Computed values

Calculations on Mo in Im-3m (under a constant hydrostatic pressure of 4 GPa, in shear on (112) along [-1-11], other stresses relaxed, stress and strain counted from the hydrostatic state) with r2SCAN meta-GGA yield a volume change (at 1.4% shear strain) of 0.0 %, a volume change (at 3.5% shear strain) of 0.1 %, a volume change (at 7% shear strain) of 0.2 %, a volume change (at 10.5% shear strain) of 0.4 %, a volume change (at 14% shear strain) of 0.7 % and a volume change (at 17.5% shear strain) of 1.0 %.
With ωB97M-V//PBE0-D3(BJ), we obtain for the gas-phase reaction Al(iPr-amd)I2 → AlHI2 + CH3CH(CH3)NC(CH3)NC(CH3)CH3 (iPr-amd: N,N'-diisopropylacetamidinate) (remark: not checked against measurements) a reaction enthalpy at 298 K of 315.6 kJ/mol.
With PBEsol on HSE06 geometries, we obtain for Ga-site Mg (MgGa) in monoclinic Ga2O3 (charge 0, spin 1/2, on the Ga site with 6 O at a mean 2.00 Å, about C1 symmetry, nucleus: Ga with 6 O at 1.93 to 2.09 Å, 2.09 Å from the atom with the most spin) a quadrupole coupling eQVzz/h of ⁶⁹Ga of 13.8 MHz and a net spin on the atom (in its Voronoi cell) of -0.005 electrons.
Calculations on F on O's site in amorphous In-Zn oxide (In:Zn = 1:2) (at an O site originally bonded to Zn at 1.96 Å, Zn at 2.03 Å, In at 2.06 Å, In at 2.46 Å) with HSE06 hybrid DFT (remark: a learned potential made the glass; not checked against measurements; one site in one model) yield a transition level below conduction band (+1/-1) of -0.75 eV.
With a collision-limit estimate on r2SCAN-D4//PBE0-D3(BJ), we obtain for the gas-phase reaction Mo(NEt2)6 → Mo(NEt2)5 + NEt2 (remark: not checked against measurements; a species has a lower, rearranged form) a log10 of an upper bound on the high-pressure rate constant in s⁻¹ (200 °C) of 9.2, a log10 of an upper bound on the high-pressure rate constant in s⁻¹ (300 °C) of 11.5 and a log10 of an upper bound on the high-pressure rate constant in s⁻¹ (400 °C) of 13.0.
With rev-vdW-DF2, we obtain for an ordered monolayer of the silanetriol C12H28O3Si (O-H* + R-Si(OH)3 → O-Si(OH)2R* + H2O, R = dodecyl) on α-cristobalite SiO2(101) with 4.9 single silanols per nm² (4.9 molecules per nm², 2 per cell) (remark: this kind of calculation missed its lab check; the silanes aren't cross-linked) a monolayer thickness (from the uncoated surface's top atom to the molecules', not counting H) of 15.0 Å.
With r2SCAN+rVV10, we obtain for the reaction MoF6 → MoF5* + F* (dissociative adsorption) on bare HfO2(-111) in the monoclinic phase (surface cell area 1.31 nm²) (remark: this method missed its lab check on barriers; a higher saddle may lie on the way; a lower path may exist; the saddle covers only a later part of the step) an activation barrier (from the start of the path) of 0.66 eV, a transition-state energy (relative to the separated reactants) of -3.39 eV and an overall barrier (largest rise from any state to a later one) of 0.66 eV.
Calculations on the SiH3Br adsorbate on the Si termination of TiSi(210) (axis convention b < c < a) with rev-vdW-DF2 yield a zero-point energy change on adsorption of 0 eV, a net Bader charge on the adsorbate of -0.72 e, a work function change on adsorption (one adsorbate per 0.97 nm²) of 0.17 eV and a highest harmonic wavenumber of the adsorbate of 2150 cm-1.
Calculations on the gas-phase reaction Ge(hmds)2 + NH3 → Ge(NH2)(hmds) + SiMe3(NHSiMe3) (hmds: bis(trimethylsilyl)amido) with ωB97M(2)//PBE0-D3(BJ) (remark: not checked against measurements; the barrier from the reactants' complex may be much higher) yield an activation enthalpy at 298 K (one step, from separated reactants) of 35.9 kJ/mol.
With harmonic transition-state theory on rev-vdW-DF2, we obtain for dissociation of adsorbed CH3NC(CH2)N into CH2NC(CH2)N* and H* on Si-terminated NiSi2(111) (remark: this method missed its lab check on barriers) a log10 of the forward rate constant in s⁻¹ (200 °C) of 1.5, a log10 of the forward rate constant in s⁻¹ (300 °C) of 3.6, a log10 of the forward rate constant in s⁻¹ (400 °C) of 5.0 and a log10 of the backward rate constant in s⁻¹ (300 °C, per site at unit coverages) of 7.8.
Calculations on tetragonal (P42/nmc) Hf0.5Zr0.5O2 with Sr on 3.12% of the cation sites and compensating vacancies on 1.56% of the O sites (clamped to the polar phase's (111) plane at 0% biaxial strain, in its own lowest orientation, one quasi-random Zr16Hf15SrO63 cell) with DFT (PBEsol) (remark: the same calculation in r2SCAN+rVV10 missed its lab check) yield a mean static permittivity (at fixed strain) of 52.1, a static permittivity normal to the film (at fixed strain, with its fourfold axis at about 55° to the film's normal) of 54.7, a lowest principal static permittivity (at fixed strain) of 22.1, a middle principal static permittivity (at fixed strain) of 64.3 and a highest principal static permittivity (at fixed strain) of 70.1.
With transition-state theory on r2SCAN+rVV10, we obtain for the etch step NF3(g) → 2 F (each on 1 Zr) + F (on 2 Zr) + N (on 1 O), which forms NO, where the NO is held as a cation (NF3 breaking its N-F bond) on clean (-111) facet of m-ZrO2 (surface unit cell of 1.33 nm²) (remark: not checked against measurements) a log10 of the rate of crossing the barrier in s⁻¹ (from the gas at 1 Torr, per free site, 25 °C) of 4.7, a log10 of the rate of crossing the barrier in s⁻¹ (from the gas at 1 Torr, per free site, 250 °C) of 3.4, a log10 of the rate of crossing the barrier in s⁻¹ (from the gas at 1 Torr, per free site, 600 °C) of 2.9, a log10 of the rate constant of crossing the barrier in s⁻¹ (from the adsorbed state, 25 °C) of 8.5, a log10 of the rate constant of crossing the barrier in s⁻¹ (from the adsorbed state, 250 °C) of 10.1 and a log10 of the rate constant of crossing the barrier in s⁻¹ (from the adsorbed state, 600 °C) of 11.0.
Calculations on one added water molecule (whole or as two hydroxyls) in amorphous In-Ga oxide (In:Ga = 1:2) (at a site beside a void where it rests at charge 0 as two hydroxyls, with O bonded to In at 2.20 Å, In at 2.42 Å, In at 2.51 Å, and O bonded to Ga at 1.94 Å, Ga at 2.00 Å) with DD-PBE0 (remark: a learned potential made the glass; not checked against measurements, and a related check on crystals missed; one site in one model) yield an energy as two hydroxyls less that as the whole molecule of -0.15 eV.
Calculations on gaseous MoCp2F2 (name: bis(cyclopentadienyl)difluoromolybdenum) with r2SCAN-D4//ωB97X-D3(BJ) yield an electronic energy of the triplet relative to the singlet of 0.36 eV.
With HSE06 ΔSCF, we obtain for an O atom (bonded to 3 Al at 1.84 to 1.90 Å; 3.0 Å from the defect's centre; 5.3 Å into the amorphous Al2O3 from the interface at the Ga face (0001) of Al0.25Ga0.75N) at an O vacancy (charge 0; 4.8 Å into the amorphous Al2O3 from the interface at the Ga face (0001) of Al0.25Ga0.75N) in a stack of Al2O3 on (0001)-oriented Al0.25Ga0.75N (remark: atoms' shifts narrowly missed their lab check; one small model of the interface; the glass has partly ordered; atoms move off their sites) a core-level O 1s binding-energy shift (relative to the same atom without the defect) of -0.35 eV.
Calculations on gaseous ZnEt2(SMe2) (name: (dimethyl sulfide)diethylzinc) with ωB97X-D3(BJ) yield a Zn-C distance (center to ligand) of 1.974 Å, a Zn-S distance of 2.691 Å, a C-Zn-C angle of 164 degrees and a C-Zn-S angle of 98 degrees.
With r2SCAN meta-GGA, we obtain for B on Si's site next to a vacancy of Si in diamond cubic Si in Fd-3m (charge 0, Cs symmetry) a mean distance from B to 3 Si neighbours (for the defect's B, 64-site cell, one k-point) of 2.038 Å and a net spin moment of 1 μB.
With HSE06 on r2SCAN+rVV10 geometries, we obtain for HfO2 (polar orthorhombic Pca2₁) doped with Sb on 18.8% of the cation sublattice and charge-balanced by vacancies on 4.69% of O sites (zero stress, one Hf26Sb6O61 SQS supercell, coherent switching, oxygen moving across the cation planes, Pbcm pathway) (remark: not checked against measurements) a switching barrier of 210.6 meV per formula unit.
With r2SCAN+rVV10, we obtain for one Co atom on free-standing monolayer 1T-HfSe2 with one Se vacancy in the upper face (where it lands from below) (remark: the spin state depends on the k-mesh) a Hirshfeld moment of Co of 0.72 μB and a net spin moment of 1 μB.
With binary-encounter-Bethe (BEB) theory on Hartree-Fock orbitals with an ωB97M-V threshold, we obtain for gaseous InCpMe2 (name: (cyclopentadienyl)dimethylindium) (remark: not checked against measurements) a total electron-impact ionization cross section at 50 eV of 20.3 Å², a total electron-impact ionization cross section at 70 eV of 21.4 Å², a total electron-impact ionization cross section at 100 eV of 20.8 Å², a total electron-impact ionization cross section at 200 eV of 16.5 Å², a total electron-impact ionization cross section at 500 eV of 9.77 Å² and a total electron-impact ionization cross section at 1000 eV of 5.96 Å².
Calculations on Sn(NMe2)4 adsorbed on amorphous InGaZnO4 with 6.9 OH per nm² (coverage 0.86 per nm², reacted: SnC8H25N4 (with H from the surface, on Ga and O)) with HSE06-D3//r2SCAN+rVV10 (remark: not checked against measurements; one small patch, and a learned potential made the glass; the surface is metastable, as it has a lower form; other products may be lower) yield a reactive adsorption energy from the gas (negative if exothermic) of -2.47 eV.
With PBE0-D3(BJ)//ωB97X-D3(BJ), we obtain for the gas-phase reaction e + Ir(C2H4)(CO) → CO⁺ + Ir(C2H4) + 2e (remark: not checked against measurements) a thermochemical threshold energy at 0 K of 16.51 eV.
With transition-state theory on r2SCAN+rVV10, we obtain for the reaction [C2H5O]* + MoCl5 → Cl* + [C2H5O]MoCl4 at a full inhibitor layer of ethanol (bound by EtOH → C2H5O* + ½ H2; 6.7 per nm²) on TiN (100), bare (1.78 nm² surface unit cell, gas-phase pressure of 10 Pa) (remark: not checked against measurements; each molecule is taken to wait as the bound ion; from a constrained structure, not a true saddle; with estimated vibrations) a log10 of the reaction probability per collision (400 °C) of -7.7.
With HSE06-D3(BJ)//r2SCAN+rVV10, we obtain for the reaction HfBr* + F* + HBr(g) → HfBr2* + HF(g) at a top Hf atom (originally bonded to 6 F) on (100) surface of HfF4 (surface unit cell of 1.52 nm²) (remark: not checked against measurements; a state may be metastable) a reaction energy of the ligand's uptake of 0.26 eV.
With ωB97M-V//ωB97X-D3(BJ), we obtain for the gas-phase dissociation HfF3⁻ → HfF2⁻ + F (remark: not checked against measurements) a dissociation energy at 0 K of 7.02 eV.
Calculations on Zr9Pt11 in I4/m (r2SCAN-relaxed structure) with r2SCAN meta-GGA yield a product ρλ of resistivity and mean free path (constant mean free path, along a) of 25.5 ×10⁻¹⁶ Ω m², a product ρλ of resistivity and mean free path (constant mean free path, along c) of 19.3 ×10⁻¹⁶ Ω m² and a product ρλ of resistivity and mean free path (constant mean free path, from the conductivity's mean over directions) of 23.0 ×10⁻¹⁶ Ω m².
With r2SCAN+rVV10, we obtain for polar orthorhombic (Pca21) HfO2 with Pb on 9.38% of the cation sites and compensating vacancies on 4.69% of the O sites (stress-free, one quasi-random Hf29Pb3O61 cell) an effective coordination number of Pb of 5.6, a mean bond length of Pb of 2.420 Å, an effective coordination number of Hf of 6.4, a mean bond length of Hf of 2.119 Å, an effective coordination number of O of 3.2 and a mean bond length of O of 2.125 Å.
With r2SCAN+rVV10, we obtain for a C atom (bonded to 2 O and C) of intact adsorbed tBuCOOH on a-Al2O3 with OH coverage of 7.2 nm⁻² (coverage = 0.90/nm2) (remark: one small patch, and a learned potential made the glass; the surface is metastable, as it has a lower form) a shortest bond length C-O of 1.24 Å, a longest bond length C-O of 1.31 Å, a bond length C-C of 1.51 Å and a height above the adsorbate-free surface's top heavy atom of 0.6 Å.
Calculations on the Σ9 (114)[1-10] symmetric tilt grain boundary in diamond-cubic Ge with DFT (PBEsol) (remark: not checked against measurements; a lower structure may exist; may depend on the cell's size; the boundary is a wide layer) yield a work of separation of 1.85 J/m².
Calculations on Pca2₁ HfO2:N (3.12% anion-site substitution, 1.56% of O sites vacant for charge compensation) (Hf32O61N2 supercell, 0% biaxial strain in the (111) film plane, monodomain, long axis in direction 1 and fluorite-referenced polarization in direction 3) with DFT (PBEsol) (remark: not checked against measurements) yield an elastic constant C11 of 388 GPa, an elastic constant C22 of 391 GPa, an elastic constant C33 of 396 GPa, an elastic constant C23 of 133 GPa, an elastic constant C13 of 120 GPa and an elastic constant C12 of 152 GPa.
Calculations on a Ru atom (in C5H5Ru; bonded to 5 C, and to 3 Rh of the surface) of the adsorbed product of the step RuCp2 → Ru(C5H5)* + C5H5* on clean Rh(111) (coverage = 1.01/nm2) with RPBE ΔSCF on r2SCAN+rVV10 geometries (remark: its lab check passed, but had no case like this; its calibration, in a metal, may not carry over; the product may have lower forms; less sure for a transition metal in a compound) yield a core-level Ru 3d5/2 binding energy (from the Fermi level, calibrated to one measured line) of 279.66 eV.
With B2GP-PLYP-D3(BJ)//ωB97X-D3(BJ), we obtain for the gas-phase dissociative ionization e⁻ + AlH2(vinyl) → AlH2⁺ + C2H3 + 2 e⁻ (remark: not checked against measurements) a thermochemical threshold energy at 0 K of 10.94 eV.